Calculated properties

## Zr2TiV6Mn3 (space group Immm), +1% uniaxial strain along [001], other dimensions held
DFT-PBEsol results
electronic density of states near the Fermi level (within about 0.4 eV): 1.077 states/eV per atom
ΔE vs. the undeformed cell: 1.394 meV atom⁻¹
applied uniaxial stress (σ > 0 for tension): 3.000 GPa